PBEsol run on HfGeSi2O8 in P3 finished: calculated band gap = 4.39 eV